Calculated properties

Crystal	System	Method	Remark	Result
GaN (gallium(III) nitride)	Zn_Ga-Sc_Ga complex, charge 0, spin 1/2, about Cs symmetry, nucleus: Ga with 4 N at 1.94 to 1.95 Å, 4.43 Å from the atom with the most spin, mean of 2 alike	r2SCAN on HSE06 geometries	the sign means little, as η is near 1	nuclear quadrupole coupling constant (NQCC) of gallium-69 -2.32 MHz
monoclinic gallium(III) oxide	Va_O-Li_Ga complex, charge +1, spin 1/2, on the Ga site with 4 O at a mean 1.84 Å and the O site with 3 Ga at a mean 1.91 Å, about C1 symmetry, nucleus: Ga with 6 O at 1.92 to 2.07 Å, 2.03 Å from the atom with the most spin	HSE06 hybrid DFT	-	nuclear quadrupole coupling constant (NQCC) of gallium-69 -10.8 MHz; η_Q 0.87; spin density integrated over the atom's Voronoi cell -0.006 electrons; PAW-sphere s spin population of the atom -0.003 electrons; p-projected spin magnetization within the atom's PAW sphere -0.006 electrons